DFT results

| crystal | space group | case | theory | remark | result |
|---|---|---|---|---|---|
| cubic Y2O3 | Ia-3 | vacancy of Y, on the Y site with 6 O neighbours at a mean 2.28 Å, net spin 1 μB at charge 0 and 0 μB at charge -1 | DD-r2SCAN | one charge is never the lowest (negative U); such values missed their lab check | Eem^vert (e⁻ capture, initial q = 0) 2.43 eV; vertical excitation energy from the defect level to the CBM, initial charge state -1 5.73 eV |
| bilayer of α-In2Se3-type Al2Se3 (fourfold side up) on α-In2Se3-type Al2Se3 (fourfold side down) with its upper layer shifted 5/12 of the cell's long diagonal from AbBcA AcBbA stacking | - | sites lettered from the bottom, anions in capitals, AbBcA BaCcB is at 1/3 | r2SCAN+rVV10 | not checked against measurements | stacking energy with respect to AbBcA BaCcB 7.90 meV per unit cell; perpendicular distance between facing atomic planes of neighbouring layers 3.419 angstrom; change in electrostatic potential from the bottom vacuum to the top vacuum 11.0 mV |
| pre-reaction complex of the gas-phase abstraction Ta(N(CH3)2)5 + H → Ta(CH3NCH2)(N(CH3)2)4 + H2 | - | spin doublet | PBE0-D3(BJ)//ωB97X-D3(BJ) | not checked against measurements | enthalpy relative to the separated reactants at 298 K -55.5 kJ mol⁻¹ |
| oxidative addition of HI to Ir(hfac)(CO) in the gas phase, giving IrH(hfac)I(CO) | - | hfac: hexafluoroacetylacetonate | ωB97X-D3(BJ) | - | internuclear distance R(I-H) of the ruptured bond in the reaction product 3.02 angstrom; BO_Mayer(I–H) of the broken bond in the product 0.05; Ir-I distance in the product (new bond) 2.57 angstrom; Mayer bond index for the Ir-I bond formed in the product 0.94; Ir-H distance in the product (new bond) 1.53 angstrom; Mayer bond index for the Ir-H bond formed in the product 0.95 |
| bare WC(0001), ending in W | - | ordered monolayer of the thiol C8H18S (R-SH → RS* + ½ H2, R = octyl) | rev-vdW-DF2 | not checked against measurements; a small difference, which magnifies errors | reaction energy per additional molecule as coverage goes from 3.90 to 4.55 nm⁻² (negative if favourable) -2.6 eV; reaction energy per additional molecule as coverage goes from 4.55 to 5.47 nm⁻² (negative if favourable) -1.1 eV |
| amorphous indium-gallium oxide (2:1 In:Ga) | - | O atom (bonded to 3 In and 1 Ga at 1.90 to 2.56 Å), no defects, quench #3 | DFT (r2SCAN) | such values missed their lab check; a learned potential made the glass | electric quadrupole coupling constant C_Q of the O-17 nucleus 3.09 MHz; quadrupolar asymmetry 0.52 |
| Ce-doped wurtzite ZnO with Ce on 4.17% of cation sites and charge-compensating vacancies on 4.17% of cation sites | - | zero pressure, one Zn44Ce2O48 SQS, single-domain state | hybrid DFT (HSE06) | not checked against measurements | elastic constant C11 193 GPa; elastic constant C12 107 GPa; elastic constant C13 94 GPa; elastic constant C33 210 GPa; elastic constant C44 40 GPa |
| amorphous indium-gallium oxide (3:1 In:Ga) | - | O atom (neighbours In at 2.03 Å (which has 4 O), In at 2.10 Å (6 O), In at 2.20 Å (5 O); 2.63 Å from the defect) at an O vacancy holding two H (charge 0; as two H on metals; the missing O was bonded to 3 In and 1 Ga; nearest metals Ga at 2.1 Å, In at 2.2 Å, In at 2.2 Å, In at 2.3 Å and In at 3.6 Å) | HSE06 ΔSCF on r2SCAN geometries | not checked against measurements; a learned potential made the glass | O 1s binding energy relative to the average for oxygen in the defect-free film -0.61 eV |
| molybdenite (molybdenum disulfide) | P63/mmc, #194 | Ti substituting for Mo neighboring interstitial H, 2H phase, at the experimental lattice parameters, q = -1 | DFT (r2SCAN) | - | net Bader charge of one sulfur atom located 0.8 Å from the centre of the defect -0.51 e; mean Bader charge on 2 S atoms at 2.5 Å from the defect centre -0.74 e; net Bader charge of one sulfur atom located 3.0 Å from the centre of the defect -0.73 e; net Bader charge of one sulfur atom located 3.4 Å from the centre of the defect -0.64 e; mean Bader charge on 2 Mo atoms at 3.6 Å from the defect centre 1.23 e; S Bader charge averaged over 2 atoms of the type with the lower signed value among 2 types 3.9 Å from the defect center -0.72 e |
| aqueous [Cu(C2H3O2)3(H2O)2]⁻ | - | square pyramidal, doublet, ligand bound by 3 carboxyl O; ligand, in any protonation state: acetate | B3LYP-D4/C-PCM with 12 explicit outer waters | - | avg. d(Cu–O_carboxyl) 1.988 angstrom; average Cu–OH₂ bond length 2.165 angstrom; count of donated hydrogen bonds to outer-sphere water 2; count of accepted hydrogen bonds from outer-sphere water 10 |
| gallium nitride (GaN) | - | Cd substituting for Ga neighboring interstitial F, charge -1, C1 but nearly Cs symmetry, local vibrational mode: the 3rd highest of 8, mostly of atoms other than the defect's F | DFT (r2SCAN) | may lie within the host's longitudinal optical band | harmonic frequency 766 1/cm |
| aqueous conversion of [Hf(C2H3O2)2(OH)3(H2O)]⁻ (pentagonal bipyramidal, singlet, ligand bound by 3 carboxyl O) to [Hf(C2H3O2)2(OH)3(H2O)]⁻ (octahedral, singlet, ligand bound by 2 carboxyl O) | - | ligand, in any protonation state: acetate | ωB97M-V/SMD//B3LYP-D4 with no outer waters | not checked against measurements | standard free energy change ΔG° at 25 °C -5.5 kJ mol⁻¹ |
| α-cristobalite SiO2(101) slab with 4.9 single Si–OH groups per square nanometer of surface | - | reaction O-SiH2(NHtBu)* + iPrOH → O-SiH2(OiPr)* + tBuNH2 (co-reactant's ligand exchange; following O-H* + SiH2(NHtBu)2 → O-SiH2(NHtBu)* + tBuNH2; the grafted Si is bonded to one O of the surface), simulation box cross-sectional area: 1.63 nm2 | HSE06-D3(BJ)//r2SCAN+rVV10 with a ωB97M-V cluster correction | r2SCAN+rVV10 missed its lab check on barriers; a higher saddle may lie on the way; the by-product is still bonded | backward activation energy from the adsorbed product complex 0.24 eV |
| initially clean Ag(111) after adsorption of 6.9 N atoms per nm² | - | reaction NH3(g) → N(surface) + 3/2 H2(g), periodic surface cell, 0.86 nm² in area | r2SCAN+rVV10 | this method missed its lab check; a rebuilt layer, which a real surface needn't reach | average ΔE of reaction over the coverage range from zero to the present coverage 3.43 eV |
| amorphous gallium-zinc oxide (1:1 Ga:Zn) | - | O atom (bonded to 1 Ga and 3 Zn; 3.63 Å from the defect) at an O vacancy (charge +2; the missing O was bonded to 2 Ga and 1 Zn; nearest metals Ga at 3.0 Å, Zn at 3.0 Å, Ga at 3.0 Å, Ga at 3.0 Å and Ga at 3.7 Å) | HSE06 on r2SCAN geometries | such values missed their lab check; a learned potential made the glass; includes a lasting rearrangement of the glass | electric quadrupole coupling constant C_Q of the O-17 nucleus -3.72 MHz |
| Pca2₁ ZrO2 with 6.25% Nd on cation sites, compensated by vacancies on 1.56% of O sites | - | (001) layer under equibiaxial strain of +2%, one Zr30Nd2O63 special quasi-random cell, domain-wall-free switching through Pbcm with oxygen displaced across the cation layers | DFT-LDA | not checked against measurements | ΔEsw (switching barrier) 125.8 meV per formula unit; total energy change on polarization reversal with the dopant configuration frozen 4.2 meV per formula unit; spontaneous polarization Ps (half the switched charge along c) 67.0 μC/cm² |
| the reaction TiCp2* → Ti(cyclo[CCHCHCHCH])(Cp)* + H* on Si/Ti-terminated C54-TiSi2(131) (axes a < b < c) | - | - | harmonic transition-state theory on RPBE//rev-vdW-DF2 | an adsorbate's ring lies on the surface, and has nearly left its metal | lg(k_fwd/s⁻¹) at 200 °C 4.1; lg(k_fwd/s⁻¹) at 300 °C 5.6; lg(k_fwd/s⁻¹) at 400 °C 6.7; common logarithm of the rate constant of the back reaction in s⁻¹ per site, at 300 °C and unit coverages 4.9 |
| hexagonal lanthanum oxide | - | F substituting for O neighboring Zr substituting for La, most stable geometry for each charge state | DFT (r2SCAN) | not checked against measurements | transition level ε(2+/1+) measured from the VBM 3.86 eV; pressure coefficient of the energy separation from the VBM up to the (+2/+1) level 2 meV/GPa; pressure coefficient of EC − ε(+2/+1) 0 meV/GPa |
| OH-terminated m-ZrO2(-111) (4.5 bridging OH nm⁻²) | - | C atom (bonded to 3 H and C; one of 3 alike) of intact adsorbed dicobalt hexacarbonyl tert-butylacetylene, areal coverage of 0.75 per square nanometer | HSE06 ΔSCF on r2SCAN+rVV10 geometries | not checked against measurements; at best metastable, as a reacted form is lower; less sure, as electrons probably drifted into a level that the hole pulls down | core-level C 1s binding-energy shift (relative to C bonded to 3 H and C in gaseous CCTBA) -0.74 eV |
| polar-face SiO2/4H-SiC interface model 4 | - | C atom (bonded to 3 Si at 1.88 to 1.91 Å and 1 P at 1.89 Å; bonded to the added P; 1.3 Å into the 4H-SiC from the interface at the Si face (0001) of 4H-SiC) at a C dangling bond (backed by three C, a C on a Si site of the top layer) with P in place of the C (charge 0; 0.6 Å into the 4H-SiC from the interface at the Si face (0001) of 4H-SiC) in a stack | PBEsol ΔSCF on HSE06 geometries | atoms' shifts narrowly missed their lab check; one small model of the interface | EB(C 1s) − ⟨EB⟩(C 1s inside defect-free 4H-SiC) 0.39 eV; initial-state component of the C 1s binding-energy shift, referenced to the average peak position inside pristine 4H-SiC 0.35 eV; screening contribution to the C 1s binding-energy shift, referenced to the average peak position inside the 4H-SiC without the defect 0.04 eV |
| glassy In2O3 | - | O atom (bonded to 4 In; 2.66 Å from the defect) at an O vacancy holding two H (charge +2; as one H on metal and a hydroxyl; the missing O was bonded to 4 In; nearest metals In at 2.1 Å, In at 2.1 Å, In at 2.4 Å, In at 2.6 Å and In at 3.5 Å) | HSE06 on r2SCAN geometries | such values missed their lab check; a learned potential made the glass | electric quadrupole coupling constant C_Q of the O-17 nucleus -1.86 MHz |
| individual V adatom on the bare Ta-terminated (0001) face of θ-phase TaN | - | - | rev-vdW-DF2 | - | d(ad–Ta), shortest, most stable site 2.65 angstrom; Δz from the clean surface's topmost atom, at the most stable binding site 2.00 angstrom; Bader charge in the most favourable adsorption site 0.07 e; absolute value of the Hirshfeld-projected spin moment on the adatom, most stable site 2.44 Bohr magnetons |
| silicon (Si) | - | Au on a lattice site neighboring interstitial Li, overall spin moment 1 μB when the defect charge is -1, 0 μB when it is -2 | HISS | such values missed their lab check | full width at half maximum of the emission band at 0 K for hole capture at charge -2 0.11 eV |
| bare, unpassivated (001) surface of the monoclinic polymorph of HfO2 | - | surface Hf atom (bonded to 6 O; 0.8 Å below the adsorbate-free surface's top heavy atom) beside intact adsorbed SiH4, areal coverage of 0.95 per square nanometer | PBEsol ΔSCF on r2SCAN+rVV10 geometries | its lab check passed, but had no case like this; the surface is metastable, as it has a lower form; its calibration, in a metal, may not carry over; at best metastable, as a reacted form is lower; a bond of the surface opens; less sure for a transition metal in a compound | EB(Hf 4f7/2) (adsorbate-free surface E_vac = 0, calibrated to one experimental line) 21.89 eV |